Ti2GeO6 in P42/mnm by DFT (r2SCAN) → electronic permittivity 5.96, lowest optical vibration at Γ -37 cm⁻¹, highest vibration at Γ, with the longitudinal shift 815 cm⁻¹
HgZn5Si6As12 in I-4 by r²SCANh → electronic permittivity 10.72, lowest optical vibration at Γ 42 cm⁻¹, highest vibration at Γ, with the longitudinal shift 418 cm⁻¹
SrLaZrTaO4N2 in P2_1 by hybrid DFT (HSE06) → electronic permittivity 5.56, lowest optical vibration at Γ 72 cm⁻¹, highest vibration at Γ, with the longitudinal shift 994 cm⁻¹
CuTa3O8 in Pmma by r²SCANh → electronic permittivity 5.17, lowest optical vibration at Γ -41 cm⁻¹, highest vibration at Γ, with the longitudinal shift 952 cm⁻¹
wurtzite beryllium oxide by DFT (r2SCAN) → electronic permittivity 2.95, lowest optical vibration at Γ 340 cm⁻¹, highest vibration at Γ, with the longitudinal shift 1112 cm⁻¹ [experimental value: electronic permittivity = 3 (optical dielectric constant)]
Ba2VWO6 in Fm-3m by HSE06, on the structure from r²SCAN+U → electronic permittivity 6.51
Hf(CN2)F2 in P4/mmm by r²SCANh → electronic permittivity 3.27, lowest optical vibration at Γ 89 cm⁻¹, highest vibration at Γ, with the longitudinal shift 2322 cm⁻¹
La2NiTiO6 in P-1 by HSE06, on the structure from r²SCAN+U → electronic permittivity 4.93
CaVO3 in Pnma by HSE06, on the structure from r²SCAN+U → electronic permittivity 3.48
Ta3SiO6 in R-3 by r²SCANh → electronic permittivity 6.10, lowest optical vibration at Γ 128 cm⁻¹, highest vibration at Γ, with the longitudinal shift 830 cm⁻¹
Ti2SnO5 in Cmcm by DFT (r2SCAN) → electronic permittivity 7.81, lowest optical vibration at Γ -77 cm⁻¹, highest vibration at Γ, with the longitudinal shift 698 cm⁻¹
NdPaO4 in I4_1/amd by r²SCANh → electronic permittivity 4.76, lowest optical vibration at Γ 77 cm⁻¹, highest vibration at Γ, with the longitudinal shift 652 cm⁻¹
Sr2Br3F13 in P-1 by PBE0 → electronic permittivity 2.06, lowest optical vibration at Γ 32 cm⁻¹, highest vibration at Γ, with the longitudinal shift 657 cm⁻¹
strontium gallate (SrGa2O4) in P2_1/m by r²SCANh → electronic permittivity 3.46, lowest optical vibration at Γ 101 cm⁻¹, highest vibration at Γ, with the longitudinal shift 663 cm⁻¹
ZnBe2N2 in R-3m by DFT (r2SCAN) → electronic permittivity 6.36, lowest optical vibration at Γ 155 cm⁻¹, highest vibration at Γ, with the longitudinal shift 971 cm⁻¹, mean frequency of the polar vibrations 258 cm⁻¹
MnTiGeO5 in P-1 by HSE06, on the structure from r²SCAN+U → electronic permittivity 4.15